* a bilayer of GaSe-type GaInS2 (S-Ga-In-S from the bottom) on SnS2 midway between AbC AccA and AbC BaaB stacking, sites lettered from the bottom, anions in capitals, strained to a common lattice: r2SCAN+rVV10 (remark: not checked against measurements) energy relative to AbC AccA stacking 16.98 meV per unit cell, interlayer spacing between the facing atomic planes 3.227 Å, electrostatic potential step (vacuum above minus below) -409.9 mV
* bilayer of GaSe-type Ga2SSe (S-Ga-Ga-Se from the bottom) on PtSe2 in AbC BaaB stacking, site letters run upward, cations lowercase and anions uppercase, layers constrained to equal in-plane lattice constants: LDA (remark: not checked against measurements) energy relative to AbC AccA stacking -4.32 meV per unit cell, interlayer spacing between the facing atomic planes 2.891 Å, electrostatic potential step (vacuum above minus below) 277.0 mV, interlayer shear mode of rigid layers 17.3 cm-1, interlayer breathing mode of rigid layers 27.4 cm-1